Simulation summary

Ge3 Sr5 [I4/mcm], antimony-on-germanium substitution (Sb_Ge) (9-fold site), 1 in 12
functional: DFT (r2SCAN)
electronic density of states near the Fermi level (within about 0.4 eV): 0.333 states/eV per atom

Ta3 W2 [I4/mmm], niobium-on-tungsten substitution (Nb_W), 1 in 10
functional: hybrid DFT (HSE06)
electronic density of states near the Fermi level (within about 0.4 eV): 0.801 states/eV per atom